GeSb7 in R3m / GGA-PBE / calculated band gap Eg 0.00 eV
Cs2Pt3S2Se2 in Fmm2, +1% (001) biaxial strain / HSE06@PBE / calculated band gap Eg 2.44 eV